Computed values

Crystal, Symmetry, measured, Method, Remark, net magnetic moment μ [μB/atom]
BaIrO3, C2/c, "BaIrO3 (9R, C2/m): saturation moment per atom 0.006 μB (single crystal, weak ferromagnetism, approximate, below Tc)", DFT-r2SCAN, -, 0.2
Li1 N1 O3, R-3, -, r²SCAN+rVV10, -, 0.0
HfNiSb, P63mc, -, DFT-r2SCAN, -, 0.0
As2 Ba4 Se1, Cc, -, DFT-r2SCAN, -, 0.0
BaCa4S5, I4/mmm, -, DFT-r2SCAN, -, 0.0
SeO2, P21, -, r²SCAN+rVV10, -, 0.0
O9 Sc2 Ti3, R-3c, -, DFT-HSE06, -, 0.0
Cu1 Mg8 Ni15 O24, Cm, -, DFT-HSE06, the magnetic order is undecided, 0.0